Calculated properties

| compound | symmetry | theory | result |
|---|---|---|---|
| monoclinic CsNaTeBr₄Cl₂ | No. 5 | HSE06 | formation energy -1.16 eV atom⁻¹ |
| tetragonal Y₂Sc₂O | No. 123 | AM05 | cell volume per atom 21.0 Å³ per atom |
| trigonal AuPd₄In | No. 156 | PBEsol | wavenumber of the lowest-lying optical phonon at the Brillouin zone centre (negative if imaginary) 41.20 cm⁻¹; phonon-limited basal-plane resistivity at 300 K 16.32 μΩ-cm; ρc (phonon-limited, 300 K) 23.69 μΩ-cm; λe-ph 0.277; electronic MFP λe (T = 300 K) 7.465 nm |
| CaAs2O6 | C2/m | r²SCAN | bulk modulus B 32 GPa |